Simulation summary

According to r²SCAN+rVV10, an adsorbed Mo monomer on a pseudomorphic Rh double layer on Ir(111) (remark: this method missed its lab check on metal adatoms; the program warned about an electronic state; the slab's magnetism may be an artefact; the added element's arrangement is assumed) has an energy of adsorption from the free atom (negative for stable adsorption) of -4.965 eV.

According to r²SCAN with HSE06 band edges, substitutional Bi on the In site in c-indium sesquioxide (Wyckoff position 24d, 6-fold coordinated by O, mean distance 2.19 Å, chemical potentials at the lowest formation energy: Δμ(Bi) = -1.56 eV, Δμ(In) = -2.98 eV (referenced to the elements)) (remark: not checked against measurements) has a formation energy at the VBM for charge state +2 of -2.91 eV, a formation energy at the VBM for charge state +1 of -1.34 eV, a formation energy at the VBM for charge state 0 of 0.51 eV and a defect formation energy E^f for a mid-gap Fermi level of -0.31 eV.